Calculated properties

Al4Cu2Co [R-3m], neutral Al vacancy defect (Vac_Al) (next to 6 Al, 3 Co and 3 Cu), 28-atom cell by r²SCAN -> electronic density of states near the Fermi level (within about 0.4 eV) 0.370 states/eV per atom, electron spin polarization in an energy window around E_F -14.47 %, total magnetization of the cell 4.213 Bohr magnetons, largest local spin magnetic moment μ_spin 1.400 Bohr magnetons
Pd2Pt3Fe4 [C2/m] by SevenNet-l3i5 (machine-learned potential) (remark: doubtful: it relaxed to a cell whose proportions differ from the given one's by over 8%) -> formation energy per atom -0.20 eV per atom
CuSr2O2Br [R-3m], I atom occupying a Br lattice site (I_Br), 1 in 4 by PET-OMat-S (machine-learned potential) -> substitution energy 0.85 eV
ordered In0.75Ga0.25P [Pm-3m] by r²SCAN (remark: doubtful: the cell and its end members may not have kept one structure) -> energy of mixing ΔE_mix (reference states: InP and GaP, both in space group Fm-3m) 34.58 meV/atom
BiLiNa2O4 [Fmmm] by r²SCAN -> onset energy of strong light absorption (abs. coeff. 10/μm) 2.613 eV, reflectivity R(λ = 589 nm) 17.72 %, refractive index at 589 nm 2.417, optical constant k at λ = 589 nm 0.274, refractive index at 193 nm 1.916, optical constant k at λ = 193 nm 0.892
AlB2-type TaB2 [P6/mmm], Br substituting for B, 1 in 16 by vdW-DF3-opt1 (remark: doubtful: it includes the strain energy of another functional's geometry) -> substitution energy 8.40 eV
Co2AgSn4 [R-3m], (10-11) surface, 10.7 Å film by HISS -> electronic density of states near the Fermi level (within about 0.2 eV) 0.471 states/eV per atom
CsI2Br [Pnma] by r²SCAN -> unit-cell parameter a 10.99 Å, unit cell dimension b 6.721 Å, lattice parameter c 9.852 Å, ρ 4.260 g cm⁻³, nearest-neighbor distance averaged over all atoms 3.054 Å, minimum atomic pair distance r_min 2.840 Å